Calculated properties

Bi$_{3}$SeBr$_{7}$ (space group P3m1) was studied in r2SCAN, where its magnetic moment equals 0.00 μB per atom.
Within r2SCAN, the Li$_{2}$Zr$_{5}$N$_{7}$(001) surface (space group I4/mmm) (slab: large) is found to have an E$_{ads}$(H) from r2SCAN of 0.17 eV.
Within G₀W₀@r2SCAN, Zr$_{2}$O(AsO$_{4}$)$_{2}$ (space group Cmce) (start: r²SCAN, carriers: electrons) is found to have a G₀W₀ conduction-band effective mass in the light-mass direction of 1.15 m_e, an electron effective mass m* from one-shot GW along the axis of largest mass of 30.09 m_e, an assured electron density-of-states effective mass (G0W0) of 2.21 m_e, an electron complexity factor (G0W0) of 5.3 and an assured electron complexity factor (G0W0) of 1.8.
RaMnO3 (space group P63/mmc) was studied in r2SCAN+U, where its magnetic moment equals 0.00 μB per atom.
trigonal PrAl2Si2 (space group P-3m1) (elements: metals) was studied in r2SCAN, where its lowest formation energy of an A$_{B}$ + B$_{A}$ antisite defect pair equals 1.41 eV.
AlGe$_{8}$ (space group R$\bar{3}$m) was studied in r2SCAN, where its ρ$_{calc}$ equals 4.92 g/cc, its ΔE vs. competing phases equals 42 meV atom⁻¹, its atomisation energy per atom equals 3.81 eV per atom and its Fermi-level density of states equals 0.09 per eV per atom.
the TiRu$_{4}$AlSi$_{2}$(111) surface (space group P4/mmm) was studied in r2SCAN, where its surface formation energy equals 2.79 J/m2.
Within r2SCAN+rVV10, HgZn$_{4}$SeS$_{4}$ (space group I$\bar{4}$) is found to have a modulus of rigidity (G) of 29 GPa and a modulus of elasticity in tension of 77 GPa.
Within r2SCAN with independent particles and HSE06's gap, LiSrCaMg$_{2}$AlN$_{4}$ (space group P2/m) (gap: HSE06, wavelength: 589, thickness: 500) is found to have a polarization anisotropy of the absorption onset of 0.27 eV, a linear absorption coefficient at a wavelength of 589 nm of 0.00 per μm, a theoretical maximum solar cell efficiency for a film 500 nm thick of 1.0 %, an electronic contribution to the relative permittivity at the independent-particle level of 4.71 and an Abbe coefficient of 17.2.
Within DD-r2SCANH with spin-orbit coupling, Rb$_{4}$BaCaH$_{8}$ (space group Pmna) is found to have a DD-r²SCANH direct–fundamental gap difference E$_{g}$,dir − E$_{g}$ of 0.00 eV.
Ca$_{2}$MgTeO$_{6}$ (space group P$\bar{1}$) was studied in HSE06, where its mean atomic volume equals 13.0 Å³/atom.
the CsLuAu$_{2}$Sb$_{2}$(0001) surface (space group P6$_{3}$/mmc) was studied in PBEsol, where its surface formation energy equals 0.30 J/m2.